A (110) slab of Ta$_{8}$Os (#139) was studied in r²SCAN+rVV10, where its specific surface energy equals 3.02 J/m^2.

LuMoO$_{4}$ (#2) was studied in r²SCANh, where its cell volume per atom equals 12.5 Å3/atom.

NiAlTeO$_{6}$ (#7) was studied in r²SCAN+U, where its cell volume per atom equals 9.9 Å3/atom.

Within r²SCANh, CuAu-ordered GaAlAs2 (P-4m2) is found to have a theoretical energy gap of 1.96 eV.

Ti$_{4}$GaAlN$_{2}$ (#187) (temperature: 300, mass of: Ga, mass: 27.0) was studied in Boltzmann equation in r²SCAN, with Ga's mass set to 27 (remark: without scattering by electrons; metallic, and in good metals electrons carry most of the heat; the lattice part leaves out scattering by electrons, so may be too high), where its κ$_{l}$,avg (300 K, BTE, r2SCAN, mass of one element modified) equals 28.01 W/(m K), its largest principal value of the r2SCAN BTE lattice thermal conductivity tensor at 300 K with the mass of one element artificially altered equals 32.55 W/(m K), its r2SCAN BTE phonon thermal conductivity κ$_{ph}$ in the direction of poorest heat conduction at 300 K, with one element assigned a different mass equals 18.92 W/(m K), its ratio of maximum to minimum directional lattice thermal conductivity at 300 K from the Boltzmann transport equation with r2SCAN and an altered atomic mass for one element equals 1.72, its r2SCAN BTE isotope-pure κ$_{ph}$ at T = 300 K, averaged over directions, with one element assigned a different mass equals 30.25 W/(m K) and its lattice thermal conductivity along the a axis at 300 K from the Boltzmann transport equation in r2SCAN with the atomic mass of one element changed equals 32.55 W/(m K).

Within DFT-r2SCAN, tau-boride Nb$_{2}$Co$_{21}$B$_{6}$ is found to have a bulk modulus of 238 GPa.

Within r²SCAN+rVV10, a (100) slab of Cd$_{2}$ZnTe$_{2}$S (#36) is found to have a specific surface energy of 0.38 J/m^2.

Within r²SCAN+U, LiNi$_{3}$AlO$_{5}$ (#12) is found to have a ρ$_{calc}$ of 5.54 g cm⁻³ and a decomposition energy (negative if stable) of 25 meV/atom.

Within phonons at Γ and the response to a field (r²SCAN), Bi2Ge3O9 (P63/m) is found to have a low-frequency dielectric constant used as input to AMSET of 10.8 and an effective polar optical phonon energy of 49 meV.

A (011) slab of NaTl (#63) was studied in r²SCAN+rVV10, where its workfunction equals 3.01 eV.

pyrochlore Tl$_{2}$Ge$_{2}$O$_{7}$ was studied in r²SCAN+rVV10, where its ΔE$_{f}$ equals -1.44 eV/atom.

V2Si2O7 (P-1) was studied in Boltzmann equation in the hybrid HSE06, where its κ$_{C}$/(κ$_{P}$ + κ$_{C}$) at 300 K (phonon BTE, HSE06) equals 7.07 % and its average phonon linewidth-to-frequency ratio at 300 K from the Boltzmann transport equation with HSE06 equals 2.53 %.

Y8P3S4 (C2/m) was studied in linear response in r²SCAN, where its λ$_{ep}$ equals 0.29.

Within HSE06, on the structure from r²SCAN+rVV10, Ge$_{2}$SeS (#11) is found to have a high-frequency dielectric constant (HSE06) of 11.34.

Within DFT-r2SCAN, a (001) slab of Sc$_{4}$GeS$_{3}$ (#139) is found to have a specific surface energy of 0.73 J/m^2.

Within r²SCAN+rVV10, K$_{2}$NaAlAs$_{2}$ (#72) is found to have a max. principal κ$_{L}$ (300 K, BTE, r2SCAN) of 3.45 W/(m K).

Within r²SCAN+rVV10, a (111) slab of Li$_{5}$PSe$_{4}$Cl$_{2}$ (#38) (remark: perhaps lowered by a distortion) is found to have a specific surface energy of 0.39 J/m^2.

TiVO$_{3}$ (#161) was studied in r²SCAN+U (remark: without scattering by spins), where its lattice thermal conductivity along the a axis at 300 K from the Boltzmann transport equation with r2SCAN+U equals 14.05 W/(m K), its r2SCAN+U phonon thermal conductivity in the b direction at 300 K from the Boltzmann transport equation equals 14.05 W/(m K), its c-axis lattice thermal conductivity at 300 K from the Boltzmann transport equation with r2SCAN+U equals 16.82 W/(m K), its maximum directional κ$_{L}$ at 300 K from the r2SCAN+U phonon Boltzmann transport equation equals 16.82 W/(m K) and its r2SCAN+U BTE mean phonon thermal conductivity at 300 K neglecting phonon-isotope scattering equals 15.05 W/(m K).

Within DFT-r2SCAN, BiCuPdS$_{3}$ (#19) is found to have a bulk modulus of 60 GPa.

In$_{4}$Se$_{3}$ (#58) was studied in DFT-r2SCAN, where its ΔE$_{f}$ equals -0.57 eV/atom.

Ca2MnTiO6 (P21/c) was studied in DFT-HSE06, where its Λ$_{50}$ at 300 K (phonon BTE, HSE06) equals 22.9 nm and its 4-phonon scattering normalised by total scattering for heat-transporting modes at 300 K (phonon Boltzmann equation, HSE06 hybrid DFT) equals 7.9 %.

Mg$_{2}$BN$_{2}$Br (#15) was studied in DFT-HSE06, where its net spin moment equals 0.00 μB/atom.

Na$_{2}$SiO$_{3}$ (#36) was studied in HSEsol, where its ΔE$_{f}$ equals -2.48 eV/atom. Experimentally, it has a formation enthalpy of -360 kcal/mol, or -2.6 eV/atom (298 K).

Within r²SCAN+U, HfVO$_{4}$ (#13) (temperature: 300, grain: 50) is found to have a four-phonon scattering fraction for heat-carrying modes at 300 K from the Boltzmann transport equation with r2SCAN+U of 3.9 %, a thermal-conductivity-weighted median phonon mean free path Λ$_{50}$ at 300 K (Boltzmann transport, r2SCAN with Hubbard U) of 40.1 nm and a fraction of bulk lattice thermal conductivity retained at a grain size of 50 nm (300 K, r2SCAN+U) of 55.3 %.